Calculated properties

Crystal	System	Method	Remark	Result
4H-SiC	W-for-Si substitution, 4H polytype, quasi-cubic (k) Si site, neutral, 2 unpaired electrons	HSE06 hybrid DFT	from a small supercell, whose images affect the defect strongly	on-site force constant of W (softest direction) 19.1 eV/Å²; on-site force constant of W (intermediate direction) 28.8 eV/Å²; on-site force constant of W (stiffest direction) 28.8 eV/Å²
zinc-blende InP	W-for-In substitution, charge +1, 2 unpaired electrons	DFT (PBEsol)	-	on-site force constant of W (in any direction) 19.0 eV/Å²
zinc-blende GeSi	W-for-Si substitution, ordered model, neutral, 2 unpaired electrons	HSE06 hybrid DFT	from a small supercell, whose images affect the defect strongly	on-site force constant of W (in any direction) 16.0 eV/Å²